CoRu₈ (I4/mmm, tetragonal)
functional: GGA-PBEsol
bulk modulus B0: 334 GPa

ScMnS₃ (Pnma, orthorhombic)
functional: GGA-PBEsol
net magnetization: 0.72 μ_B/atom

Ir₅Zn₃ (Cmmm, orthorhombic)
functional: vdW-DF2
V/N: 15.6 Å^3/atom

Cu₃BiSe₄ (C2/m, monoclinic)
functional: GGA-PBEsol
formation energy: -0.13 eV per atom